First-principles data

UMnB4 [Pbam, No. 55] by r2SCAN => calculated band gap 0.00 eV